Calculated properties

Crystal & Symmetry & System & Method & Remark & Result \\
\hline
L12 ScAl3 & Pm-3m & dilute Cu solute & r²SCAN & it replaces Al & ΔH_soln (at solute saturation) 0.08 eV; solute relaxation volume -3.7 Å³ per solute atom \\
Ba4 Nb1 O12 Rh3 & No. 166 & dilute Sc solute & r²SCAN & it replaces Nb & ΔH_soln (at solute saturation) -0.15 eV; solute relaxation volume 2.2 Å³ per solute atom \\
WC-type niobium mononitride & - & dilute Se solute & r²SCAN & it replaces N & ΔH_soln (at solute saturation) 3.90 eV; solute relaxation volume 13.9 Å³ per solute atom \\
In4 Sr1 & No. 139 & dilute Ga solute & r²SCAN & it replaces In & ΔH_soln (at solute saturation) 0.09 eV; solute relaxation volume -10.7 Å³ per solute atom \\
La1 Rh1 Sn2 & No. 63 & dilute Se solute & r²SCAN & it replaces Sn & ΔH_soln (at solute saturation) 1.67 eV; solute relaxation volume -3.0 Å³ per solute atom \\
IrPdB & Fdd2 & dilute Nb solute & r²SCAN & it replaces Pd & ΔH_soln (at solute saturation) 0.35 eV; solute relaxation volume 2.7 Å³ per solute atom \\
tungsten digermanide & No. 62 & dilute Zr solute & r²SCAN & it replaces W & ΔH_soln (at solute saturation) 0.93 eV; solute relaxation volume 8.1 Å³ per solute atom \\
BaIr2Si2 & P21/c & dilute As solute & r²SCAN & it replaces Si & ΔH_soln (at solute saturation) 0.14 eV; solute relaxation volume 2.7 Å³ per solute atom \\
Ta2GaC MAX phase & P63/mmc & dilute Cu solute & r²SCAN & it replaces Ga & ΔH_soln (at solute saturation) 0.69 eV; solute relaxation volume 1.7 Å³ per solute atom \\
Co1 Ga2 Zr6 & No. 189 & dilute P solute & r²SCAN & it replaces Co & ΔH_soln (at solute saturation) 0.40 eV; solute relaxation volume 1.8 Å³ per solute atom \\
Ge6 Mn6 Zr1 & No. 191 & dilute point defect B_Ge & r²SCAN & - & ΔH_soln (at solute saturation) 1.87 eV; solute relaxation volume -9.8 Å³ per solute atom \\
rock-salt NbC & Fm-3m & dilute Al solute & r²SCAN & it replaces Nb & ΔH_soln (at solute saturation) 0.84 eV; solute relaxation volume -3.0 Å³ per solute atom \\
hP12-tungsten diboride & No. 194 & dilute W-site vanadium & r²SCAN & - & ΔH_soln (at solute saturation) -0.01 eV; solute relaxation volume -2.4 Å³ per solute atom \\
Cu4 Mg1 Y1 & No. 216 & dilute Al solute & r²SCAN & it replaces Cu & ΔH_soln (at solute saturation) 0.02 eV; solute relaxation volume 4.4 Å³ per solute atom \\
D019 WCo3 & - & dilute Fe solute & r²SCAN & it replaces Co & ΔH_soln (at solute saturation) 0.80 eV; solute relaxation volume 1.6 Å³ per solute atom; impurity magnetic moment 2.4 μ_B \\
Cu3AsS4 & P-43m & dilute Al solute & r²SCAN & it replaces As & ΔH_soln (at solute saturation) -0.31 eV; solute relaxation volume -3.3 Å³ per solute atom \\